gas-phase ligand exchange Ir(acac)(cod) + Al(CH3)2Cl → Ir(cod)Cl + Al(acac)(CH3)2, acac: acetylacetonate, cod: 1,5-cyclooctadiene by PW6B95-D3(BJ)//ωB97X-D3(BJ) (remark: not checked against measurements) → enthalpy change of the reaction at 298 K -33.3 kJ mol⁻¹
hexagonal 4H-SiC(0001) with one OH per top-layer Si, ordered monolayer of the aminosilane C10H17NSi (O-H* + R-SiMe2(NMe2) → O-SiMe2R* + HNMe2, R = phenyl) by BEEF-vdW on rev-vdW-DF2 geometries (remark: this kind of calculation missed its lab check; on the hexagonally stacked one of this polytype's two terraces; at one density or more, the reference surface relaxed to a lower form) → energetically most favorable coverage on a per-molecule basis (out of 2.04, 2.44 and 3.05) 2.04 molecules/nm²
a free-standing (011) film of 8 cation layers cut from polar orthorhombic (Pca21) Hf0.5Zr0.5O2, polar axis c, Hf and Zr in alternate planes, with 1 HCl taken up on each face per 37 Å² cell by r²SCAN+rVV10 (remark: not checked against measurements; it may have no barrier to the lower form; only metastable) → percent change in the distance between cation planes 1 and 2 with respect to the bulk (counting from the positively polarized surface) -17.9 %, percent change in the distance between cation planes 2 and 3 with respect to the bulk (counting from the positively polarized surface) 10.4 %, percent change in the distance between cation planes 3 and 4 with respect to the bulk (counting from the positively polarized surface) -3.5 %, percent change in the distance between cation planes 4 and 5 with respect to the bulk (counting from the positively polarized surface) 5.8 %
amorphous In-Ga-Zn oxide (In:Ga:Zn = 1:2:1), O atom (bonded to 1 In and 2 Ga; to 2 In and 2 Ga without the defect; 3.22 Å from the defect) at interstitial H (charge +1; as a hydroxyl; nearest metals Ga at 2.3 Å, Ga at 2.4 Å, In at 2.8 Å, Ga at 2.9 Å and In at 3.0 Å) by r2SCAN (remark: such values missed their lab check; a learned potential made the glass; includes a lasting rearrangement of the glass) → electric quadrupole coupling constant C_Q of the O-17 nucleus 5.08 MHz, EFG tensor asymmetry 0.69
reaction Si3H8* → SiH3SiH2SiH2* + H* on Si-terminated TaSi2(10-12) precovered with 7.9 CH3O per nm², slab cell with a surface area of 1.53 nm² by harmonic transition-state theory on r²SCAN+rVV10//rev-vdW-DF2 (remark: the same calculation in rev-vdW-DF2 missed its lab check on clean surfaces' barriers; the surface itself rearranges; the layer rearranges into a lower form than its reference; an adsorbed state may be short-lived; it may split as it lands; the layer has a lower arrangement that the search missed; counts from the reactant's rearranged layer; the top may be too high, as its layer is in a higher form than the reactant's; the search may have missed a lower arrangement of the layer; may include a further rebuilding of the surface; getting through the layer probably has a higher barrier) → base-10 logarithm of the forward reaction rate constant in s⁻¹ at 200 °C 0.7, base-10 logarithm of the forward reaction rate constant in s⁻¹ at 300 °C 2.4, base-10 logarithm of the forward reaction rate constant in s⁻¹ at 400 °C 3.6
bixbyite In2O3 (space group No. 206), technetium-on-indium substitution (Tc(In)), S = 3/2 center of charge +1 and roughly S6 symmetry, on the In site coordinated by 6 O at 2.18 Å on average by DD-PBE0 on HSE06 geometries → sum of In atomic spin populations 0.07 electrons, sum of O atomic spin populations 0.45 electrons, sum of Tc atomic spin populations 2.47 electrons
gaseous ZrCl3(NHtBu), name: (tert-butylamido)trichlorozirconium by G0W0@ωB97X-D3(BJ)//ωB97X-D3(BJ) (remark: not checked against measurements) → BE of occupied level 1 (levels counted from the highest, degeneracies grouped) 9.7 eV, BE of occupied level 2 (levels counted from the highest, degeneracies grouped) 11.5 eV, BE of occupied level 3 (levels counted from the highest, degeneracies grouped) 11.8 eV, BE of occupied level 4 (levels counted from the highest, degeneracies grouped) 11.8 eV, BE of occupied level 5 (levels counted from the highest, degeneracies grouped) 12.2 eV, BE of occupied level 6 (levels counted from the highest, degeneracies grouped) 12.3 eV
InAl3As4 (space group P-43m), W on Al's site, an ordered alloy by HSE06 → zero-phonon line for hole capture in charge state 0 1.14 eV, structural relaxation energy after a defect of charge 0 captures a hole 0.18 eV, mean phonon energy Eph for capture of a hole by the 0 charge state 30 meV, lower bound on the electron–phonon coupling strength (Huang–Rhys S) for hole capture at defect charge 0 5.9, ΔEb (classical, nonradiative hole capture, q = 0) 1.34 eV, Eem (radiative h⁺ capture, initial charge 0) 0.97 eV
insertion channel of the gas-phase SiF2 + RuCl4 reaction leading to Ru(SiClF2)Cl3 by ωB97X-D3(BJ) (remark: a ground state's spin is unsure) → ΔSr(T = 298 K, P = 1 bar) -165.1 J/(mol K), ZPE contribution to the enthalpy of reaction 9.3 kJ mol⁻¹
interstitial hydrogen in amorphous indium tungsten oxide (In:W = 14:1) by HSE06 (relaxed in HSE06) (remark: a learned potential made the glass; not checked against measurements; the RPA puts such levels lower in energy; single trapped electrons weren't searched, and may be lower in hybrids) → standard deviation of ε(+1/-1) across sites (hydride only for q = -1) 0.17 eV
corundum (Al2O3), yttrium-on-aluminum substitution paired with an aluminum vacancy defect (Y(Al)–Vac(Al)), charge 0, spin 1/2, about C1 symmetry, nucleus: Y with 7 O at 2.09 to 2.83 Å, part of the defect, 7.11 Å from the atom with the most spin by PBEsol on HSE06 geometries (remark: a lower, rearranged state exists; the isotropic part lacks core polarization) → A_iso(⁸⁹Y) 0.10 MHz, axial component b of the ⁸⁹Y hyperfine tensor (where A∥ = a + 2b) -0.11 MHz
GaN, boron-on-gallium substitution paired with a cadmium-on-gallium substitution (B(Ga)–Cd(Ga)), 0 charge state, S = 1/2, symmetry close to C1 by DD-PBE0 on HSE06 geometries → sum of B atomic spin populations -0.01 electrons, sum of Cd atomic spin populations 0.04 electrons, sum of Ga atomic spin populations -0.01 electrons, sum of N atomic spin populations 0.98 electrons
zinc blende BN, manganese-on-boron substitution (Mn(B)), spin magnetic moments of 2 and 1 μB in charge states +2 and +1, respectively by r2SCAN (remark: such values missed their lab check) → PL band width W(0 K) for electron capture by the +2 state 0.50 eV
dissociation of adsorbed OCHCH2CO into adsorbed CHCH2CO and O on Ir(100) by r²SCAN+rVV10//rev-vdW-DF2 (remark: the same calculation in rev-vdW-DF2 missed its lab check) → forward barrier Ea,fwd, referenced to the adsorbed reactant 0.60 eV
polar orthorhombic HfO2 (space group No. 29), silicon-on-hafnium substitution paired with an oxygen vacancy defect (Si(Hf)–Vac(O)), charge -3, spin 1/2, on the O site with 3 Hf at a mean 2.10 Å, about C1 symmetry, nucleus: Hf with 6 O at 2.03 to 2.23 Å, 3.14 Å from the atom with the most spin by HSE06 (remark: hardly checked against measurements for such a metal; the electron may be partly the host's own; the orbital term is left out, and may be large; the isotropic part lacks core polarization) → isotropic hyperfine coupling constant of ¹⁷⁷Hf 195 MHz, ¹⁷⁷Hf anisotropic hyperfine parameter b (A∥ = a + 2b) 10.1 MHz
InGaZnO4, recoiling O atom, layered, Ga/Zn-ordered structure, axes b < a < c, bonded to 3 In and 1 Zn, 182-atom cell at 0 K, kicked about 3° off [100], 60° from pointing at a bonded neighbour, on a line that passes 0.9 Å from the In atom 3.9 Å ahead, one trajectory after a recoil of 14.3 eV by r²SCAN molecular dynamics → instantaneous KE of the primary recoil (t = 311.75 fs) 0.36 eV
reaction RuCp2* → Ru(Cp)* + (Cp)* on Ru(10-15) precovered with 8.9 O per nm², slab cell with a surface area of 1.69 nm² by harmonic transition-state theory on optB88-vdW//rev-vdW-DF2 (remark: the same calculation in rev-vdW-DF2 missed its lab check on clean surfaces' barriers; the layer has a lower arrangement that the search missed; the layer rearranges into a higher form than its reference, and a lower one may exist; the search may have missed a lower arrangement of the layer; may be too fast, as any rise to the separated fragments isn't counted) → log₁₀ of the reaction probability per gas-surface collision at 300 °C, without blocking by the layer 0.0
clean Mo(110) surface, one impact of a neutral 25 eV Ne atom, incidence: normal, aim offset: 0.1 Å from the highest Mo, impact parameters: 0.10 Å (Mo, top) and 1.47 Å (Mo, 2.1 Å below top), slab: 0 K, frame: max. force on projectile by r²SCAN+rVV10 on r²SCAN geometries (remark: not checked against measurements; one trajectory, not a mean) → potential energy change ΔE_pot from the resting slab and far-off projectile 20.90 eV
argutite (GeO2), ruthenium-on-germanium substitution (Ru(Ge)) by DD-RSH-CAM → PL band width W(300 K) for electron capture by the +1 state 0.64 eV
fluorinated wurtzite ZnO(10-10) with 11.9 F/nm², ligand transfer F* + GeCl4 → Cl* + GeFCl3, which hands Cl to a top Zn atom (originally bonded to 4 F and 1 O), 1.34 nm² slab cell by HSE06-D3(BJ)//r²SCAN+rVV10 (remark: r2SCAN+rVV10 missed its lab check on barriers; a more strongly bound state lies off this path; the surface is metastable, as it has a lower form) → overall energy barrier, desorption included (largest energy rise from any state to any later state) 0.57 eV
amorphous In-Zn oxide (In:Zn = 1:1), O atom (bonded to 3 In and 1 Zn; 3.47 Å from the defect) at an O vacancy (charge 0; the missing O was bonded to 3 In and 1 Zn; nearest metals Zn at 1.6 Å, In at 2.0 Å, In at 2.0 Å, In at 2.9 Å and In at 3.1 Å) by r2SCAN (remark: not checked against measurements; a learned potential made the glass; with the core hole its sign may differ) → initial-state oxygen 1s core-electron binding energy minus its mean value in the film without defects 0.27 eV, initial-state ΔBE(O 1s) vs. the same atom without the defect -0.06 eV
surface reaction MoOCl4* + SiI3* → MoOCl3* + SiClI3* on an Si-terminated (10-11) slab of hexagonal MoSi2 by RPBE//rev-vdW-DF2 (remark: the surface itself rearranges; an adsorbate has partly split; the path may rise further; only an estimate, as no saddle converged; further bonds break past the saddle) → activation barrier from reactants adsorbed at infinite separation 1.49 eV
Al (space group No. 225), dissolved La by RPBE on r²SCAN geometries (remark: the same calculation in r2SCAN missed its lab check on differences between solutes) → equilibrium activation enthalpy of vacancy-assisted diffusion, with its most stable site as the zero of energy 0.57 eV
surface reaction Si3H8(ads) → SiH3SiHSiH3(ads) + H(ads) on Co/Si-terminated CoSi(100) initially covered with PF3 at 4.3 per nm², slab cell with a surface area of 1.17 nm² by RPBE//rev-vdW-DF2 (remark: the clean surface's value is doubtful; further bonds break past the saddle) → transition-state destabilization relative to the clean surface, both energies referenced to the gas (positive = less stable) 3.76 eV
alpha-Ga2O3, zinc-on-gallium substitution (Zn(Ga)), charge state +1, 2 unpaired electrons, free-carrier scattering neglected, directionally averaged by HSE06 (partly with r²SCAN force constants) + T-matrix and Boltzmann transport (remark: the same calculation in r2SCAN missed its lab check on dopants that give free carriers; the defect's scattering is probably a little low; leaves out scattering by the defect's spin or reorientation; the change in the bonds probably reaches beyond the atoms calculated) → lattice contribution to the thermal conductivity at room temperature with 1 × 10¹⁷ defects per cm³ 14.7 W/m-K, lattice thermal conductivity κL (300 K, 1e18 defects/cm³) 14.7 W/m-K, 300 K lattice thermal conductivity at a defect density of 1E19 cm-3 14.4 W/m-K, κL at room temperature with 1 × 10²⁰ defects/cm³ 12.6 W/m-K, lattice thermal conductivity at room temperature for a defect concentration of 1 × 10²¹ cm⁻³ 7.46 W/m-K
amorphous In-Ga-Zn oxide (In:Ga:Zn = 1:4:1), O atom (bonded to 3 Ga at 1.82 to 1.98 Å), defect-free, quenched sample 3 by LAK on r²SCAN geometries (remark: such values missed their lab check; a learned potential made the glass) → electric quadrupole coupling constant C_Q of the O-17 nucleus 4.67 MHz
Si(100) 2×1 with both atoms of every dimer bearing one H, etch step I(g) → I (on its neighbour Si), with the surface's Si-Si (the named bond) parted, and Si-H formed (the first reaction of I• near the Si-Si dimer bond of (*Si)2(*SiH)SiI), 1.18 nm² slab cell by RPBE//r²SCAN+rVV10 (remark: r2SCAN+rVV10 missed its lab check on barriers; a barrierless path may exist; another bond may react more easily; its electronic state is in doubt; semilocal DFT tends to lower or remove radicals' barriers; the etchant has already bound at the start; the saddle may be that of another motion) → barrier height measured from the adsorbed state 0.08 eV, overall barrier height, max(Ej − Ei) for state j after state i 0.08 eV
pre-reactive complex for gas-phase ligand exchange between MoF5 and SiH(CH3)3 to form MoHF4 and SiF(CH3)3, in the doublet electronic state by r²SCAN-D4//ωB97X-D3(BJ) (remark: not checked against measurements) → relative enthalpy at 298 K (vs. separated reactants) -54.8 kJ mol⁻¹
nitrogen substituting for oxygen in amorphous indium gallium zinc oxide (In:Ga:Zn = 2:3:1), on a threefold-coordinated O site with Ga (1.81, 1.87 Å) and In (2.25 Å) neighbors in the pristine host by r2SCAN (remark: a learned potential made the glass; not checked against measurements, and a related check on crystals missed; a single hole may be bound too weakly; one site in one model) → effective correlation energy U -0.70 eV
tetragonal (P42/nmc) ZrO2 with La on 6.25% of the cation sites and Cl on 3.12% of the anion sites, stress-free, one quasi-random Zr30La2O62Cl2 cell by HSE06 on r²SCAN+rVV10 geometries (remark: the same calculation in r2SCAN+rVV10 missed its lab check; the tetragonal cell is distorted, and is tetragonal only on average) → ΔE vs. Pca2_1 12.2 meV per formula unit
parallel CdI2-type ZnBr2 bilayer, AbC AbC stacking (sites lettered from the bottom, anions in capitals), stacking order: bottom → top, anions: uppercase by optB86b-vdW (remark: not checked against measurements; sensitive to the choice of valence shells) → interlayer separation measured between the facing planes of atoms 3.245 angstrom
Al(N(CH3)2)2I adsorbed on Al/Cu-terminated θ-CuAl2(101) by detailed balance with unit sticking on RPBE//rev-vdW-DF2 (remark: the same calculation in rev-vdW-DF2 missed its lab check on binding energies) → log10 k_des (s⁻¹) at 200 °C 11.5, log10 k_des (s⁻¹) at 300 °C 12.9, log10 k_des (s⁻¹) at 400 °C 13.9